YNb2O6 (C2/m) by r²SCAN+rVV10 -> unscreened plasma frequency along b 2.53 eV, ω_p,c 0.10 eV, ħω_p (largest principal component) 2.53 eV